Crystal	System	Theory	Remark	Result
the reaction Mo(C6H6)2* → Mo(C6H6)* + C6H6* on Mo(110) precovered with 4.6 NH per nm²	1.75 nm² cell	harmonic transition-state theory on optB88-vdW//rev-vdW-DF2	the same calculation in rev-vdW-DF2 missed its lab check on clean surfaces' barriers; any barrier to entering the layer is left out; the saddle is mainly another motion than the bond's breaking; may be too fast, as any rise to the separated fragments isn't counted	log10(reaction probability per collision from the gas) at 300 °C, site blocking by the layer ignored -0.8
splitting of surface-bound CH3CH2OH into surface-bound CH3CHOH and one H adatom on Ru(0001) with C6H5C2H5 preadsorbed at an areal density of 1.3 nm⁻²	1.59 nm² cell, PhEt: ethylbenzene	harmonic transition-state theory on rev-vdW-DF2	this method missed its lab check on clean surfaces' barriers; any barrier to entering the layer is left out	log10(reaction probability per collision from the gas) at 300 °C, site blocking by the layer ignored -3.9
Al(C2H5)3(ads) → Al(C2H5)2(ads) + C2H5(ads) on θ-CuAl2(001) (Al termination, acetylacetonate precoverage 1.1 nm⁻²)	1.83 nm² cell, acac: acetylacetonate	harmonic transition-state theory on r2SCAN+rVV10//rev-vdW-DF2	the same calculation in rev-vdW-DF2 missed its lab check on clean surfaces' barriers; may be too fast, as any rise to the separated fragments isn't counted	log10(reaction probability per collision from the gas) at 300 °C, site blocking by the layer ignored 0.0
reaction Rh(acac)(cod)* → Rh(CH3C(O)CHC(CH2)O)(cod)* + H* on Rh(111) precovered with 1.3 acac per nm²	1.57 nm² cell, acac: acetylacetonate, cod: 1,5-cyclooctadiene	harmonic transition-state theory on r2SCAN+rVV10//rev-vdW-DF2	the same calculation in rev-vdW-DF2 missed its lab check on clean surfaces' barriers; any barrier to entering the layer is left out; the slab's lower magnetic state isn't used; may be too fast, as any rise to the separated fragments isn't counted	log10(reaction probability per collision from the gas) at 300 °C, site blocking by the layer ignored 0.0
reaction Ti(N(CH3)2)4* → Ti(N(CH3)2)3* + N(CH3)2* on Si-terminated C54-TiSi2(111) precovered with 8.8 Si per nm²	in-plane cell area 1.82 nm²	harmonic transition-state theory on RPBE//rev-vdW-DF2	the barrier may be far too high, as the path may not begin at the reactant's lowest pose; the search may have missed a lower arrangement of the layer; DFT didn't follow the whole path	log10 of the reactive sticking coefficient at 300 °C -15.2
reaction Ir(EtCp)(cod)* → Ir(cyclo[C(CHCH3)CHCHCHCH])(cod)* + H* on Ir(111) precovered with 1.2 (EtCp) per nm²	1.61 nm² cell, cod: 1,5-cyclooctadiene	harmonic transition-state theory on r2SCAN+rVV10//rev-vdW-DF2	the same calculation in rev-vdW-DF2 missed its lab check on clean surfaces' barriers; the barrier may be too high, as the path starts above the reactants' lowest state; any barrier to entering the layer is left out; may be too fast, as any rise to the separated fragments isn't counted	log10(reaction probability per collision from the gas) at 300 °C, site blocking by the layer ignored 0.0